First-principles data

compound & symmetry & case & method & remark & result \\
\hline
nantokite (cuprous chloride) & - & under uniaxial strain of +1.5% in the [110] direction & GFN1-xTB (tight binding) & - & min. optical phonon freq. at Γ (imag. as negative) 214.0 cm^-1 \\
Tl2FeCrF7 & Imma & - & PBE+U & - & ΔEf -2.58 eV per atom \\
Hf2Si3C5 & P3m1 & - & PBEsol & doubtful & mean clamped-ion dielectric constant 10.95; long-wavelength index of refraction (isotropic average) 3.309 \\
titanium(IV) sulfide (TiS2) & P-3m1 & +2% biaxial strain parallel to (0001) & LDA & - & Fermi-surface average of vF 3.078 10⁵ m/s; elastic strain energy 8.056 meV per atom; average in-plane stress (tensile positive) 3.654 GPa \\
antifluorite magnesium stannide & Fm-3m & in the unit cell of Mg2Pb & r2SCAN & - & average distance from each atom to its closest neighbor 2.953 Å; average distance from the Sn site to its 8 nearest neighbors 2.953 Å \\
Ga4N3Cl3 & - & atomically thin sheet, +1% uniaxial strain along the shortest lattice vector & LDA & doubtful & E_vac − E_CBM 4.58 eV \\
TaMo2N3 & P-3m1 & at 3 GPa & PBE & - & electronic density of states near the Fermi level (within about 0.2 eV) 0.562 states/eV per atom \\
Au2In & I4/mmm & on the lattice of Au2Al & r2SCAN & - & average distance from each atom to its closest neighbor 2.770 Å; average distance from the In site to its 14 nearest neighbors 2.959 Å \\